Calculated properties

| Compound | Symmetry | observed | Method | Remark | Result |
|---|---|---|---|---|---|
| film of FePt (101) on KPrTe<sub>2</sub> (0001) | - | - | r2SCAN+rVV10 with HSE06 band edges | this method failed a lab check: a barrier's change between two metals on one substrate; 4f levels left out | Schottky barrier to the conduction band 1.72 eV; Schottky barrier to the valence band -0.115 eV |
| Fm-3m Cu(110) on P63mc CdSe(11-20) | - | - | r2SCAN+rVV10 | - | shortest interatomic distance across the interface 2.50 Å; interfacial dipole 0.0427 eV |
| Sb (0001)–orthorhombic perovskite-type NaTaO<sub>3</sub> (001) interface | - | - | r2SCAN+rVV10 with HSE06 band edges | - | Schottky barrier to the conduction band 0.628 eV |
| AuSn<sub>4</sub> (001) with a cubic La (111) overlayer | - | - | r2SCAN+rVV10 | - | interface separation energy 2.10 J/m^2; shortest interatomic distance across the interface 3.12 Å; contact potential difference V<sub>CPD</sub> -0.921 eV |
| ZrGeSb | P4/nmm | - | r2SCAN+rVV10 | - | bulk modulus 109 GPa |
| tetragonal HfO<sub>2</sub> (101)/ZrGeO<sub>4</sub> (112) heterojunction, fit 2 | - | - | r2SCAN+rVV10 with HSE06 band edges | - | valence band discontinuity ΔE<sub>v</sub> (positive if higher in HfO<sub>2</sub>) -0.0353 eV; conduction band discontinuity ΔE<sub>c</sub> (positive if higher in HfO<sub>2</sub>) 0.447 eV |
| HfTaC<sub>2</sub> | R-3m | Ta0.5Hf0.5C (alloy, rock salt, Fm-3m): density = 13.6 g/cm³ (X-ray diffraction) | DFT-r2SCAN | - | D<sub>calc</sub> 13.58 g/cm³; energy above the convex hull of competing phases -14 meV per atom; cohesive energy E<sub>c</sub> 8.32 eV atom⁻¹; D(E<sub>F</sub>) 0.27 per eV per atom |
| PtSe<sub>2</sub>/GaGeTe bilayer | - | - | r2SCAN+rVV10 with HSE06 band edges | - | conduction band discontinuity ΔE<sub>c</sub> (positive if higher in PtSe<sub>2</sub>) -0.305 eV |
| Na<sub>2</sub>O (110) with a CaS (100) overlayer, fit 2 | - | - | r2SCAN+rVV10 | - | interface separation energy 0.558 J/m^2; shortest interatomic distance across the interface 2.32 Å; interfacial dipole 1.19 eV |
| F-43m ZnTe(110) on P21/c Ca3WO6(001) | - | - | r2SCAN+rVV10 | - | interface separation energy 0.697 J/m^2; shortest interatomic distance across the interface 1.93 Å; interfacial dipole 1.78 eV |
| TiN (100) with a LaPd<sub>3</sub> (100) overlayer | - | - | r2SCAN+rVV10 | - | interface separation energy 2.66 J/m^2; shortest interatomic distance across the interface 2.16 Å; contact potential difference V<sub>CPD</sub> 2.07 eV |
| ZrS<sub>3</sub> (001) with a ScAl<sub>3</sub> (110) overlayer | - | - | r2SCAN+rVV10 | - | shortest interatomic distance across the interface 2.20 Å; interfacial dipole -1.08 eV |
| MoGe<sub>2</sub> (001) with a 1T'-MoTe<sub>2</sub> (001) overlayer | - | - | r2SCAN+rVV10 | - | interface separation energy 1.39 J/m^2; shortest interatomic distance across the interface 2.66 Å; contact potential difference V<sub>CPD</sub> 0.424 eV |
| Cr(110) on In2O3(110) (bixbyite structure) | - | - | r2SCAN+rVV10 | - | interface distance d<sub>int</sub> 1.11 Å |
| Fd-3m Bi2Ru2O7(110) on F-43m AlSb(110) | - | - | r2SCAN+rVV10 | - | shortest interatomic distance across the interface 1.72 Å; interfacial dipole 0.540 eV |
| LaLuO<sub>3</sub> (100) with a Sn (100) overlayer | - | - | r2SCAN+rVV10 | this method failed a lab check: work of separation | interface separation energy 0.949 J/m^2 |
| Y<sub>2</sub>O<sub>3</sub> (110) with a Si (110) overlayer | - | - | r2SCAN+rVV10 | - | interface separation energy 1.99 J/m^2; shortest interatomic distance across the interface 1.68 Å; interfacial dipole 2.87 eV |
| YNiSb (110) with a CsCuO (010) overlayer, fit 2 | - | - | r2SCAN+rVV10 | - | interface separation energy 0.576 J/m^2; shortest interatomic distance across the interface 2.15 Å; interfacial dipole -2.92 eV |
| Fd-3m LaRh2(100) on Fm-3m YSb(100) | - | - | r2SCAN+rVV10 | - | interface separation energy 2.00 J/m^2; shortest interatomic distance across the interface 2.55 Å; contact potential difference V<sub>CPD</sub> -0.0694 eV |
| Pd (100) with a NbPd<sub>3</sub> (001) overlayer | - | - | r2SCAN+rVV10 | - | interface separation energy 5.93 J/m^2; shortest interatomic distance across the interface 2.71 Å; contact potential difference V<sub>CPD</sub> -0.387 eV |
| BeS (110) with a MgCu<sub>2</sub> (110) overlayer | - | - | r2SCAN+rVV10 | - | shortest interatomic distance across the interface 2.21 Å; interfacial dipole -0.523 eV |
| ErAs (100) with a Pt (100) overlayer | - | - | r2SCAN+rVV10 | - | interface separation energy 3.35 J/m^2; shortest interatomic distance across the interface 2.71 Å; contact potential difference V<sub>CPD</sub> 1.65 eV |
| In<sub>0.8125</sub>Ga<sub>0.1875</sub>As<sub>0.875</sub>P<sub>0.125</sub>/GaAs<sub>1−x</sub>P<sub>x</sub> (x = 0.25) heterojunction, pseudomorphic on AlP<sub>0.5625</sub>Sb<sub>0.4375</sub>(001) | - | - | HSE06 + spin-orbit coupling | - | conduction band discontinuity ΔE<sub>c</sub> (positive if higher in GaAs<sub>0.75</sub>P<sub>0.25</sub>) 0.529 eV; valence band discontinuity ΔE<sub>v</sub> (positive if higher in In<sub>0.8125</sub>Ga<sub>0.1875</sub>As<sub>0.875</sub>P<sub>0.125</sub>) 0.0860 eV; calculated energy gap of In<sub>0.8125</sub>Ga<sub>0.1875</sub>As<sub>0.875</sub>P<sub>0.125</sub> 0.559 eV; calculated energy gap of GaAs<sub>0.75</sub>P<sub>0.25</sub> 1.17 eV |
| Co<sub>2</sub>MnSi (111) with a NbSe<sub>2</sub> (0001) overlayer | - | - | r2SCAN+rVV10 | - | shortest interatomic distance across the interface 2.20 Å |